Within PBE, Ta<sub>5</sub>NbC<sub>6</sub> in P2/m, No. 10 is found to have a density of states within about 0.4 eV of the Fermi energy of 0.317 states/eV per atom.
Within PBE, W substituting for Mo in MoAl5 in R-3c (25% W) is found to have a density of states within about 0.4 eV of the Fermi energy of 0.254 states/eV per atom.
An ultrathin sheet of VNbS<sub>4</sub> was studied in PBE, where its density of states within about 0.4 eV of the Fermi energy equals 0.548 states/eV per atom, its spin polarization near the Fermi level equals 31.71 % and its largest single-site spin moment (m<sub>max</sub>) equals 1.037 μ_B.
Within LAK, Hf<sub>2</sub>CN in R-3m, No. 166 (-0.5% biaxial strain in the (0001) plane ({111} of the parent cubic lattice)) is found to have a density of states within about 0.4 eV of the Fermi energy of 0.209 states/eV per atom.
A Sb-on-Si substitution (Sb<sub>Si</sub>) in LiRh<sub>2</sub>Si<sub>2</sub> in P4/mbm, No. 127 (1-in-12 replacement) was studied in r2SCAN+SOC, where its density of states within about 0.4 eV of the Fermi energy equals 0.263 states/eV per atom.
Within optB88-vdW, Pt<sub>6</sub>GeGaSi in P-6, No. 174 is found to have a density of states within about 0.4 eV of the Fermi energy of 0.387 states/eV per atom.
W substituting for Zr in C15 ZrV2 in Fd-3m (1 in 8) was studied in PBE (remark: doubtful), where its density of states within about 0.4 eV of the Fermi energy equals 1.605 states/eV per atom.
Within r2SCAN+SOC, HfTa<sub>3</sub>C<sub>4</sub> in R-3m, No. 166 ((111) biaxial strain, ε<sub>∥</sub> = +3%) is found to have a density of states within about 0.4 eV of the Fermi energy of 0.317 states/eV per atom.
hexagonal Laves phase ZrAl<sub>2</sub> was studied in SCAN, where its density of states within about 0.4 eV of the Fermi energy equals 0.326 states/eV per atom.
Within revPBE, RhIrO<sub>4</sub> in Cmmm, No. 65 is found to have a density of states within about 0.4 eV of the Fermi energy of 0.516 states/eV per atom.
A neutral vacancy on the vanadium sublattice (v<sub>V</sub>) in Ta<sub>2</sub>VC<sub>3</sub> in I4/mmm, No. 139 (supercell size: 30 atoms) was studied in PBEsol, where its density of states within about 0.4 eV of the Fermi energy equals 0.310 states/eV per atom.
A Ni-on-Pd substitution (Ni<sub>Pd</sub>) in Co<sub>2</sub>Pd in I4/mmm, No. 139 (dopant: Ni, 20%) was studied in LDA, where its density of states within about 0.4 eV of the Fermi energy equals 1.152 states/eV per atom, its spin polarization near the Fermi level equals -56.49 %, its total magnetic moment per cell equals 18.61 μ_B and its largest single-site spin moment (m<sub>max</sub>) equals 1.730 μ_B.
A neutral vacancy on the Li sublattice (V<sub>Li</sub>) in LiPt<sub>6</sub>Pd in P4/mmm, No. 123 (supercell size: 32 atoms) was studied in RPBE, where its density of states within about 0.4 eV of the Fermi energy equals 1.088 states/eV per atom.
Within LDA, an ultrathin sheet of Ti<sub>4</sub>S<sub>4</sub>Te<sub>3</sub>Se is found to have a density of states within about 0.4 eV of the Fermi energy of 0.672 states/eV per atom.
A Sn-on-Ga substitution (Sn<sub>Ga</sub>) (site 1 of 2) in GeGa<sub>2</sub>Sb<sub>2</sub>Te<sub>7</sub> in P3m1, No. 156 (1-in-8 replacement) was studied in rVV10, where its density of states within about 0.4 eV of the Fermi energy equals 0.447 states/eV per atom.
Within optB88-vdW, ε-Ti<sub>2</sub>N in P4<sub>2</sub>/mnm, No. 136 is found to have a density of states within about 0.4 eV of the Fermi energy of 0.537 states/eV per atom.
A Ta-on-Nb substitution (Ta<sub>Nb</sub>) in NbW<sub>2</sub>CN<sub>2</sub> in P3m1, No. 156 (1-in-4 replacement) was studied in PBE, where its density of states within about 0.4 eV of the Fermi energy equals 0.293 states/eV per atom.
PdPtGeSi in Pm was studied in PBE, where its density of states within about 0.4 eV of the Fermi energy equals 0.261 states/eV per atom.
A N-on-C substitution (N<sub>C</sub>) (site 1 of 3) in HfTa<sub>4</sub>C<sub>5</sub> in R-3m, No. 166 (1-in-20 replacement) was studied in r2SCAN+SOC, where its density of states within about 0.4 eV of the Fermi energy equals 0.271 states/eV per atom.
Within r2SCAN, a neutral vacancy on the La sublattice (V<sub>La</sub>) (15-fold site) in La<sub>5</sub>Sn<sub>3</sub> in P6<sub>3</sub>/mcm, No. 193 (supercell size: 32 atoms) is found to have a density of states within about 0.4 eV of the Fermi energy of 0.890 states/eV per atom.
Ta<sub>3</sub>Nb<sub>2</sub>C<sub>5</sub> in Cm, No. 8 was studied in PBEsol, where its density of states within about 0.4 eV of the Fermi energy equals 0.741 states/eV per atom.
A Mo-on-W substitution (Mo<sub>W</sub>) in NbWCN in Pmma, No. 51 (dopant: Mo, 25%) was studied in PBE, where its density of states within about 0.4 eV of the Fermi energy equals 0.269 states/eV per atom.
Within LDA, a Sb-on-Si substitution (Sb<sub>Si</sub>) (3-fold site) in Si<sub>2</sub>CGe in R3m, No. 160 (dopant: Sb, 12.5%) is found to have a density of states within about 0.4 eV of the Fermi energy of 0.188 states/eV per atom.
Zr substituting for La in CsCl-type LaZn in Pm-3m (1 in 16) was studied in PBEsol, where its density of states within about 0.4 eV of the Fermi energy equals 0.908 states/eV per atom.